First-principles data

LaPdSi (lanthanum palladium silicide) in P4/nmm was studied in DFT-r2SCAN, where its formation energy per atom equals -0.8 eV/atom.
Within DFT-r2SCAN, LiPtAs (lithium platinum arsenide) in P4/nmm is found to have a formation energy per atom of -0.5 eV/atom.
CdFeS2 in R-3m was studied in DFT-r2SCAN, where its formation energy per atom equals -0.5 eV/atom.
MgIn2S4 in Imma was studied in r2SCAN+rVV10, where its formation energy per atom equals -1.1 eV/atom.
Within DFT-r2SCAN, AcCrReO$_{6}$ (actinium chromium rhenium oxide) in F$\bar{4}$3m is found to have a formation energy per atom of -2.5 eV/atom.
Within rev-vdW-DF2, PbLuAuS3 in Cmc21 is found to have a formation energy per atom of -1.1 eV/atom.
NaRh$_{6}$AlSi$_{3}$ (sodium rhodium aluminum silicide) in P$\bar{6}$m2 was studied in DFT-r2SCAN, where its formation energy per atom equals -0.7 eV/atom.
MoF3 in Cmmm was studied in DFT-HSE06, where its formation energy per atom equals -2.5 eV/atom.
Within DFT-r2SCAN, PaMg$_{2}$ intermetallic in I4/mmm is found to have a formation energy per atom of 0.2 eV/atom.
CsRbS$_{3}$ (cesium rubidium sulfide) in Cmc2$_{1}$ was studied in r2SCAN+rVV10, where its formation energy per atom equals -1.0 eV/atom.
V3Re in Fm-3m was studied in DFT-r2SCAN, where its formation energy per atom equals -0.3 eV/atom.
Within DFT-r2SCAN, Lu$_{2}$Ti$_{2}$O$_{5}$Se$_{2}$ in Cmmm is found to have a formation energy per atom of -3.0 eV/atom.
ZrMn$_{6}$Sn$_{4}$Ge$_{2}$ (zirconium manganese tin germanide) in P6/mmm was studied in DFT-r2SCAN, where its formation energy per atom equals -0.1 eV/atom.
Within DFT-r2SCAN, ScMgPdCu in P4/nmm is found to have a formation energy per atom of -0.5 eV/atom.
Be2Al2Se5 in C2 was studied in r2SCAN+rVV10, where its formation energy per atom equals -1.0 eV/atom.
Within r2SCAN+U+rVV10, Fe$_{2}$OCl$_{4}$ in Cmc2$_{1}$ is found to have a formation energy per atom of -1.1 eV/atom.